Calculated properties

A neutral Se$_{\mathrm{Mo}}$ center (next to 2 S, 2 Se and 2 Te) in ordered MoS$_{0.25}$Se$_{0.75}$Te (#1) (24-atom supercell, elemental reference states) was studied in HSE06 hybrid DFT (remark: doubtful: it includes the strain energy of another functional's geometry), where its formation energy E$_f$ equals 4.79 eV.
MgCd$_2$O$_3$ (#36) was studied in r2SCAN50, where its calculated max. energy gap near E$_F$ equals 5.341 eV and its calculated energy separation between the highest filled and lowest empty states equals 5.341 eV.
Within r2SCAN+SOC, the (001) surface of SbP5 (P21/m) (10.8 Å film) is found to have an electron affinity of 4.70 eV.
Within DFT (PBEsol), an Ag$_{\mathrm{Al}}$ center in double perovskite strontium aluminum tantalate (on 1 of 4 sublattice sites) is found to have a substitution energy E$_{sub}$ of 9.50 eV.